Bi2O2Te (#160), at p = 6 GPa | HSE06@PBE | calculated direct gap Eg,dir 0.769 eV